First-principles data

With DFT-r2SCAN, we obtain for Al_In-H complex near the a-HfO2/a-In2O3 interface (0.3 Å into the a-In2O3 from interface 1) (remark: one site in one model; shallow levels aren't counted) a stable charge state across the a-In2O3 band gap of 1 e.